compound, symmetry, case, theory, remark, result
orthorhombic Hf0.5Zr0.5O2(100) film on an amorphous SiO2 substrate, -, O atom (bonded to 1 Si at 1.61 Å and 1 Hf at 2.10 Å with an angle of 128°; 4.9 Å from the defect's centre; 0.7 Å into the amorphous SiO2 from the interface) at an O vacancy (charge 0; 0.4 Å into the orthorhombic Hf0.5Zr0.5O2 from the interface) in a stack, r²SCAN ΔSCF on HSE06 geometries, atoms' shifts narrowly missed their lab check; one small model of the interface; the alloy is an ordered stand-in; includes this model's interface dipole, core-level O 1s binding-energy shift (relative to the mean line inside the orthorhombic Hf0.5Zr0.5O2 without the defect) -0.20 eV
HfZrO4, Pc, "F on O's site next to a vacancy of Hf, polar orthorhombic phase, Hf and Zr in alternate (001) planes, charge -3, on the O site with 2 Hf at 2.04 to 2.13 Å and 1 Zr at 2.17 Å, atom: O with 2 Zr at 2.04 to 2.16 Å and 1 Hf at 2.06 Å, 2.4 Å from the defect", PBEsol ΔSCF on r²SCAN geometries, such values missed their lab check, core-level O 1s binding-energy shift (relative to the same site in the perfect crystal) -1.13 eV; core-level O 1s binding-energy shift (relative to the mean over O's sites in the perfect crystal) -0.90 eV
rutile GeO2, P42/mnm, "vacancy of O next to a vacancy of O, charge 0, atom: O with 2 Ge at 1.81 to 1.82 Å, 2.8 Å from the defect", r²SCAN ΔSCF, such values missed their lab check, core-level O 1s binding-energy shift (relative to the perfect crystal) -1.12 eV; initial-state part of the O 1s shift (relative to the perfect crystal) -1.02 eV; final-state (screening) part of the O 1s shift (relative to the perfect crystal) -0.10 eV
HfO2/SiO2 on Si0.75Ge0.25(001) pseudomorphically strained to Si, -, O atom (bonded to 1 Si at 1.71 Å and 3 Hf at 2.27 to 2.33 Å; 2.0 Å into the amorphous HfO2 from the SiO2/HfO2 interface nearest the channel's upper face) in a stack, r²SCAN ΔSCF on HSE06 geometries, atoms' shifts narrowly missed their lab check; one small model of the interface; the alloy is an ordered stand-in; a final state kept from drawing electrons into an empty level; includes this model's interface dipole, core-level O 1s binding-energy shift (relative to the mean line inside the amorphous SiO2 on the channel's upper face) -0.29 eV
a-In-Ga-O (cation ratio In:Ga = 1:2), -, "O atom (neighbours Ga at 1.88 Å (which has 5 O), Ga at 2.02 Å (6 O), In at 2.17 Å (6 O), In at 2.33 Å (6 O); 2.68 Å from the defect) at an O vacancy (charge +2; the missing O was bonded to 1 In and 2 Ga; nearest metals Ga at 2.1 Å, In at 2.1 Å, Ga at 2.2 Å, Ga at 2.6 Å and Ga at 3.4 Å)", HSE06 ΔSCF on r²SCAN geometries, "not checked against measurements; a learned potential made the glass; includes a lasting rearrangement of the glass; without the cell's charged background, about 0.2 eV higher per unit of positive charge", core-level O 1s binding-energy shift (relative to its element's mean in the defect-free film) 0.26 eV
bare Co(0001), -, "O atom (bonded to 3 Co of the surface) of adsorbed atomic O, coverage 1.19 per nm²", PBEsol ΔSCF on r²SCAN+rVV10 geometries, not checked against measurements, "core-level O 1s binding-energy shift (relative to O bonded to 2 H in gaseous H2O, after adding the adsorbate-free surface's work function) -5.03 eV"
a-InGaZnO4, -, "O atom (of a hydroxyl; neighbours Zn at 1.93 Å (which has 4 O), In at 2.08 Å (6 O); H at 0.986 Å; 0.99 Å from the defect) at interstitial H (charge +1; as a hydroxyl; nearest metals Zn at 2.5 Å, In at 2.6 Å, Ga at 3.0 Å, In at 3.0 Å and In at 3.2 Å)", HSE06 ΔSCF on r²SCAN geometries, "a learned potential made the glass; includes a lasting rearrangement of the glass; without the cell's charged background, about 0.2 eV higher per unit of positive charge", core-level O 1s binding-energy shift (relative to its element's mean in the defect-free film) 0.97 eV
bare Rh(111), -, "O atom (bonded to C; O-C 1.19 Å) of intact adsorbed dicobalt hexacarbonyl tert-butylacetylene, coverage 1.01 per nm²", PBEsol ΔSCF on r²SCAN+rVV10 geometries, "not checked against measurements; at best metastable, as a reacted form is lower", "core-level O 1s binding-energy shift (relative to O bonded to C in gaseous CCTBA, after adding the adsorbate-free surface's work function) -2.89 eV"
amorphous Al2O3 on an amorphous In3GaZn2O8 substrate, -, O atom (bonded to 3 Al at 1.77 to 1.84 Å; 4.7 Å into the amorphous Al2O3 from the interface) in a stack, PBEsol ΔSCF on HSE06 geometries, atoms' shifts narrowly missed their lab check; one small model of the interface; includes this model's interface dipole, core-level O 1s binding-energy shift (relative to the mean line inside the amorphous In3GaZn2O8) 1.35 eV; initial-state part of the O 1s shift (relative to the mean line inside the amorphous In3GaZn2O8) -0.21 eV; final-state (screening) part of the O 1s shift (relative to the mean line inside the amorphous In3GaZn2O8) 1.56 eV
amorphous Ga-Zn oxide (Ga:Zn = 5:1), -, O atom (of those within 4 Å) whose 1s level changes most at an O vacancy holding one H (charge +1), r²SCAN ΔSCF, "not checked against measurements; a learned potential made the glass; without the cell's charged background, about 0.2 eV higher per unit of positive charge; some sites include a lasting rearrangement of the glass", "core-level O 1s binding-energy shift (relative to its element's mean in the defect-free film, mean over 6 sites) 0.02 eV; core-level O 1s binding-energy shift (relative to its element's mean in the defect-free film, lowest of 6 sites) -0.77 eV; core-level O 1s binding-energy shift (relative to its element's mean in the defect-free film, highest of 6 sites) 1.08 eV"
α-cristobalite SiO2(101) slab with single (Q3) silanols at a coverage of 4.9 nm⁻², -, "O atom (in Cl3H2HfO3Si; bonded to H and Si; accepting an H bond from O, donating an H bond to O; one of 2 alike) of the adsorbed product of the step Si-O-H* + HfCl4 → Si-O-HfCl3* + HCl (earlier: SiCl4 binds at O-H and loses Cl as HCl, then H2O replaces the grafted group's Cl with OH, releasing HCl (three times)), surface concentration Γ = 0.61 nm⁻²", HSE06 ΔSCF on r²SCAN+rVV10 geometries, not checked against measurements; the product may have lower forms, core-level O 1s binding-energy shift (relative to O bonded to 2 H in gaseous H2O) -1.96 eV
a-In-Zn-O (cation ratio In:Zn = 1:1), -, "O atom (neighbours Zn at 1.91 Å (which has 4 O), In at 2.15 Å (5 O), In at 2.19 Å (6 O), In at 2.20 Å (6 O)), melt-quench model no. 3, without defects", r²SCAN ΔSCF, not checked against measurements; a learned potential made the glass, core-level O 1s binding-energy shift (relative to its element's mean in the defect-free film) 0.22 eV
a-InGaZnO (In:Ga:Zn = 10:1:1), -, "O atom (of a hydroxyl; neighbours In at 2.23 Å (which has 6 O), In at 2.35 Å (6 O), In at 2.41 Å (6 O); H at 0.971 Å; 0.97 Å from the defect) at interstitial H (charge +1; as a hydroxyl; nearest metals In at 2.5 Å, In at 2.6 Å, In at 2.6 Å, In at 2.9 Å and In at 3.1 Å)", HSE06 ΔSCF on r²SCAN geometries, "a learned potential made the glass; without the cell's charged background, about 0.2 eV higher per unit of positive charge", core-level O 1s binding-energy shift (relative to its element's mean in the defect-free film) 1.44 eV
Si(001)–SiO2 interface, -, "O atom (bonded to 2 Si at 1.60 to 1.65 Å with an angle of 129°; 3.4 Å from the defect's centre; 1.4 Å into the amorphous SiO2 from the interface) at a Si dangling bond (backed by three Si, a model of the Pb1 centre) (charge -1; 0.4 Å into the Si from the interface) in a stack", HSE06 ΔSCF, atoms' shifts narrowly missed their lab check; one small model of the interface, core-level O 1s binding-energy shift (relative to the same atom without the defect) -0.83 eV
a-In-Ga-O (cation ratio In:Ga = 1:5), -, "O atom (of a hydroxyl; neighbours Ga at 1.97 Å (which has 6 O), In at 2.21 Å (5 O), In at 2.63 Å (5 O); H at 0.992 Å; 0.99 Å from the defect) at interstitial H (charge -1; as a hydroxyl; nearest metals Ga at 2.4 Å, Ga at 2.4 Å, In at 2.5 Å, In at 2.6 Å and Ga at 3.0 Å)", HSE06 ΔSCF on r²SCAN geometries, "a learned potential made the glass; metals trap two of the electrons, and in HSE06 such forms are almost never as stable as charge +1; without the cell's charged background, about 0.2 eV higher per unit of positive charge", core-level O 1s binding-energy shift (relative to its element's mean in the defect-free film) 0.20 eV
a-InGaZnO (In:Ga:Zn = 2:2:1), -, "O atom (neighbours Ga at 1.86 Å (which has 4 O), Zn at 2.01 Å (4 O), In at 2.11 Å (6 O)), melt-quench model no. 2, without defects", HSE06 ΔSCF on r²SCAN geometries, not checked against measurements; a learned potential made the glass, core-level O 1s binding-energy shift (relative to its element's mean in the defect-free film) -0.30 eV
sinoite (N2OSi2), -, "nitrogen-on-oxygen antisite defect next to an oxygen vacancy defect, charge -1, atom: O with 2 Si at 1.62 to 1.63 Å, 3.6 Å from the defect", HSE06 ΔSCF on r²SCAN geometries, such values missed their lab check, core-level O 1s binding-energy shift (relative to the perfect crystal) -0.66 eV
N-incorporated SiO2 on 4H-SiC(11-20), -, O atom (bonded to 2 Si at 1.61 to 1.63 Å with an angle of 156°; 5.4 Å into the amorphous SiO2 from the interface) in a stack, HSE06 ΔSCF, atoms' shifts narrowly missed their lab check; one small model of the interface, core-level O 1s binding-energy shift (relative to the mean line inside the amorphous SiO2) 0.14 eV
monoclinic-phase HfO2(010) capacitor with Mo(110) electrodes and 5.6 excess O atoms per nm², -, O atom (bonded to 1 Hf at 2.08 Å and 3 Mo at 2.11 to 2.34 Å; 1.4 Å outside the electrode's outer plane) in a stack, r²SCAN ΔSCF, atoms' shifts narrowly missed their lab check; one small model of the interface; the shift's zero is unsure by a few tenths of an eV, core-level O 1s binding-energy shift (relative to the mean line 3 to 5.5 Å from the metal in the monoclinic HfO2(010)) -0.21 eV
hydroxylated (0001) surface of hexagonal La2O3 with 10.0 OH groups per nm², -, surface O atom (bonded to H and 3 La; 0.3 Å below the surface's top heavy atom; one of 10 alike), r²SCAN ΔSCF on r²SCAN+rVV10 geometries, "its lab check passed, but had no case like this; one of several forms of this termination; the surface is metastable, as it has a lower form; the substrate's O line converged slowly; a little less sure, as it converged slowly", core-level O 1s binding-energy shift (relative to the substrate's own line) 2.58 eV; final-state (screening) part of the O 1s shift (relative to the substrate's own line) 1.48 eV
a-InGaZnO (In:Ga:Zn = 1:2:1), -, "O atom (of a hydroxyl; neighbours In at 2.06 Å (which has 6 O), In at 2.17 Å (6 O); H at 0.985 Å; 0.98 Å from the defect) at interstitial H (charge -1; as a hydroxyl; nearest metals In at 2.5 Å, In at 2.6 Å, In at 2.6 Å, Ga at 2.9 Å and In at 3.0 Å)", r²SCAN ΔSCF, "a learned potential made the glass; it may ionize in a larger cell; metals trap two of the electrons, and in HSE06 such forms are almost never as stable as charge +1; includes a lasting rearrangement of the glass; without the cell's charged background, about 0.2 eV higher per unit of positive charge", core-level O 1s binding-energy shift (relative to its element's mean in the defect-free film) 0.57 eV
c-In2O3, -, "aluminum dopant on an indium site, charge 0, on the In site with 6 O at 2.18 Å, atom: O with 1 Al at 1.98 Å and 3 In at 2.16 to 2.24 Å, 2.0 Å from the defect", HSE06 ΔSCF on r²SCAN geometries, such values missed their lab check, core-level O 1s binding-energy shift (relative to the perfect crystal) -0.12 eV
"p(2×2)-O/Ir(111) (0.25 ML, fcc hollow)", -, "O atom (in C5MoO5; bonded to C; O-C 1.13 Å) of reacted Mo(CO)6 (split into C5MoO5 (on Ir and O) and CO (on Ir)), surface concentration Γ = 0.98 nm⁻²", RPBE ΔSCF on r²SCAN+rVV10 geometries, "not checked against measurements; other products may be lower; a charge-transfer final state, so the main line may lie higher", "core-level O 1s binding-energy shift (relative to O bonded to C in gaseous hexacarbonylmolybdenum, after adding the adsorbate-free surface's work function) -1.47 eV"
bare Ru(0001) slab, -, "O atom (in C9H10O3Ru; bonded to C and Ru) of reacted tricarbonyl(2,3-dimethylbutadiene)ruthenium (split into C8H10O2Ru (on Ru) and CO (on Ru)), surface concentration Γ = 0.99 nm⁻²", RPBE ΔSCF on r²SCAN+rVV10 geometries, not checked against measurements; other products may be lower, "core-level O 1s binding-energy shift (relative to O bonded to C in gaseous Ru(dmbd)(CO)3, after adding the adsorbate-free surface's work function) -3.55 eV"